crystal	system	theory	shortest bond length between an O atom of the adsorbate and an Cu atom of the surface [Å]	largest change in C-O bond length on adsorption [Å]
1-methoxy-2-methyl-2-propanol adsorbed on bare Cu(111)	coverage 1.14 per nm², intact	r2SCAN+rVV10	2.18	0.027